Simulation summary

When the intermediate in the aqueous cleavage of the Si-O bond of Si(CH3)2(OH)-OSiH3 (a cluster model of a low-k organosilicate) by HF with H3PO4 (3 further explicit waters, etchant at 1 mol/L, its parts already together, associative path; at this point: adduct) is calculated with ωB97M-V/SMD//B3LYP-D4, the Wiberg bond index of the Si–O bond to the leaving group is 0.67, the IAO charge on the central Si atom is 1.71 e, the partial charge on the leaving oxygen from intrinsic atomic orbital analysis is -0.99 e and the Wiberg bond order of the new Si–F bond is 0.50.
When the reaction Pd* + 2 Cl* + 2 CF3COOH(g) → Pd vacancy + Pd(CF3COO)2(g) + 2 HCl(g) at a top Pd atom (originally bonded to 4 Cl) on (110) facet of α-PdCl2 (1.55 nm² cell) is calculated with r2SCAN+rVV10 (remark: this method missed its lab check on which materials etch), the overall energy of reaction per atom etched is 4.89 eV.
We ran HSE06 on r2SCAN geometries on an O atom (bonded to 2 In and 2 Ga; 3.12 Å from the defect) at an O vacancy holding one H (charge -1; as H on metal; the missing O was bonded to 1 In, 1 Ga and 2 Zn; nearest metals Zn at 1.9 Å, Zn at 2.0 Å, Ga at 2.2 Å, In at 2.2 Å and Ga at 3.4 Å) in amorphous mixed oxide of indium, gallium and zinc in the atomic proportions 1:4:1 (remark: such values missed their lab check; a learned potential made the glass; metals trap two of the electrons, and in HSE06 such forms are almost never as stable as charge +1; includes a lasting rearrangement of the glass) and found that its C_Q(¹⁷O) is 2.65 MHz.
We ran r2SCAN ΔSCF on HSE06 geometries on a Si atom (bonded to 3 O at 1.57 to 1.85 Å and 1 N at 1.79 Å; 2.2 Å from the defect's centre; 0.7 Å into the amorphous SiO2 from the interface) at an O vacancy (charge +2; 1.4 Å into the amorphous SiO2 from the interface) in a stack of SiO2/GaN(1-100) (remark: atoms' shifts narrowly missed their lab check; one small model of the interface; the frozen core made Si's shifts 12% too large in test molecules; not converged with the cell's size) and found that its Si 2p XPS peak shift toward higher binding energy from the average position inside the amorphous SiO2 before the defect is introduced is 1.24 eV.
When wurtzite-type AlN with calcium substituted on 8.33% and titanium on 8.33% of the cation sites ((0001) film at -2% biaxial strain, one quasi-random Al40Ca4Ti4N48 cell, uniform polarization reversal through the layered hexagonal structure) is calculated with HSE06 on r2SCAN+rVV10 geometries (remark: not checked against measurements), the polarisation switching barrier is 520.4 meV per formula unit.
We ran HSE06 on an iridium dopant on a zirconium site in monoclinic zirconium(IV) oxide (No. 14) (charge 0, spin 1/2, about C1 symmetry, nucleus: Zr with 7 O at 2.05 to 2.26 Å, 3.2 Å from the atom with the most spin) (remark: hardly checked against measurements for such a metal; the isotropic part lacks core polarization) and found that its ⁹¹Zr dipolar hyperfine term T (A∥ = a_iso + 2T) is -1.42 MHz.
When the vapor-phase oxidative addition (OA) step Pt(CH2CHCH2)2 + H2O → PtH(CH2CHCH2)2(OH) is calculated with ωB97X-D3(BJ) (remark: the path may end in a higher isomer of the product), the Hirshfeld charge on Pt in the product is 0.48 e.
When Co on Ga's site in zinc-blende GaP (F-43m) (net spin 2 μB at charge 0 and 3 μB at charge -1) is calculated with DD-r2SCAN (remark: depends on the cell's size; from an extrapolated curve; such barriers missed their lab check, and real ones can be far lower), the classical barrier for hole capture at charge state -1 (configuration-coordinate diagram) is 0.23 eV.
We ran r2SCAN on a suspended 0.77 nm diameter [001]-oriented nanowire of diplatinum silicide (No. 139) (18 atoms per repeat, as Pt12Si6) and found that its broken-bond fraction of the ideal bulk-truncated structure (bulk bonds ≤ 2.97 Å) is 36 % and its proportion of under-coordinated atoms in the unrelaxed, as-cut geometry is 83 %.
We ran r2SCAN on HSE06 geometries on a lead dopant on an aluminum site in sapphire (aluminum(III) oxide) (charge 0, spin 1/2, about C3 symmetry, nucleus: O with 4 Al at 1.81 to 2.01 Å, 4.21 Å from the atom with the most spin, mean of 3 alike) and found that its spin density integrated over the atom's Voronoi cell is 0.009 electrons.
When a single Mo adatom at an A step (with a square microfacet) of Ti(0001) is calculated with RPBE (remark: the same calculation in r2SCAN+rVV10 missed its lab check on barriers; the adatom is metastable, as it's lower once it enters or rearranges the surface; it may sink or react before it hops), the hop barrier for an adatom attached at the step's foot, moving along the step is 0.561 eV, the step-descent barrier by hopping, from the upper step edge is 1.685 eV and the energy barrier for an adatom at the upper step edge to descend by exchange with a step-edge atom is 0.102 eV.
When an In atom (with a share of the trapped electrons; neighbours O at 2.17, 2.31 and 2.47 Å; nearest metal Ga at 2.87 Å; 1.45 Å from the defect) at an O vacancy with one H 2.0 Å away (charge -1; as H on metal; the missing O was bonded to 1 In and 2 Ga; the metals nearest to the vacant site are In at 1.5 Å, Ga at 2.0 Å, Ga at 2.6 Å, Zn at 3.3 Å and Ga at 3.4 Å) in amorphous mixed oxide of indium, gallium and zinc in the atomic proportions 2:3:1 is calculated with r2SCAN ΔSCF (remark: not checked against measurements; a learned potential made the glass; it may ionize in a larger cell; metals trap two of the electrons, and in HSE06 such forms are almost never as stable as charge +1; without the cell's charged background, about 0.2 eV higher per unit of positive charge), the core-electron binding energy shift ΔCEBE of In 3d from the In mean in the defect-free film is -0.74 eV.